DFT results

HfSnSe2S2 (space group P1)
functional: GGA-PBE
volume: 22.7 Å³/atom

Si4GeC3 (space group P-43m), As-for-Ge substitution, 1 out of 4
functional: DFT-LDA
remark: doubtful: it includes the strain energy of another functional's geometry
substitution energy: -1.28 eV